one additional S atom incorporated in an amorphous WSi₂ matrix, averaged over cells, tunneling neglected
functional: r²SCAN + harmonic transition-state theory
remark: not checked against measurements; a most stable site has a host atom moved to another place, and a lower one may have been missed; for H in metallic glasses such barriers are mostly above the measured ones; a learned potential made the glass; may be off by several orders of magnitude
log10 diff. coeff. (m²/s) at 25 °C: -63.2
log10 diff. coeff. (m²/s) at 100 °C: -51.9
log10 diff. coeff. (m²/s) at 400 °C: -31.8